RPBE on rescaled r²SCAN geometries predicts that cleavage along a (001) plane doped with Ir at Mo sites in MoSi2 (molybdenum silicide) (I4/mmm) (C11b-type structure, Ir coverage 2.44 nm⁻² (1 per 4 in-plane primitive cells), neutral supercell, cut across a 1.33 Å interplanar gap, both faces Si-terminated) (remark: not checked against measurements) has a change in relaxed work of separation per Ir atom (bulk-to-surface segregation energy, negative if embrittling) of -1.34 eV, a change in relaxed work of separation ΔW_sep/W_sep,0 relative to the pure crystal of -11.8 % and a relaxed work of separation W_sep (both surfaces combined) of 3.83 J/m2.